Simulation summary

Task: estimate the TPSS result for a neutral arsenic monovacancy (site 2 of 3) in Al3In2As3Sb2 [Cm] (30-atom supercell).
Answer: theoretical width of the largest electronic gap close to EF 0.220 eV and theoretical HOMO-LUMO gap 0.000 eV

Task: estimate the DFT (r2SCAN) result for InAlSb2 (indium aluminum antimonide) [R3m].
Answer: theoretical width of the largest electronic gap close to EF 0.852 eV and theoretical HOMO-LUMO gap 0.852 eV